First-principles data

| Formula | System | Functional | Product-state length of the new C-Al bond [Å] |
|---|---|---|---|
| 5-coordinate surface site on α-AlF3(01-12) | ligand transfer F* + AlCl(CH3)2 → CH3* + AlFCl(CH3), which hands CH3 to a top Al atom (originally bonded to 5 F), 1.92 nm² surface cell | r2SCAN+rVV10 | 1.96 |